Computed values

| Formula | Symmetry | Case | Theory | Remark | Result |
|---|---|---|---|---|---|
| SiO2 | P4_12_12, tetragonal | low cristobalite, [110] uniaxial tensile loading, transverse and shear stresses relaxed | r²SCAN | not checked against measurements; very rough; only a few wavevectors were tested | true stress at the first instability (by a soft phonon) 4.09 GPa; engineering tensile strain at the first instability 6.7 % |
| AlAs | F-43m, cubic | under [111] uniaxial compressive stress | r²SCAN | not checked against measurements; approximate; only a few wavevectors were tested | true stress at the first instability (by a soft phonon) 24.4 GPa; engineering compressive strain at the first instability 18.8 % |
| GeTe | R3m, rhombohedral | polar rhombohedral, pulled along [2-1-10], all other stress components relaxed to zero | r²SCAN | not checked against measurements; approximate; only a few wavevectors were tested | true stress at the first instability (an elastic one) 1.91 GPa; engineering tensile strain at the first instability 2.9 % |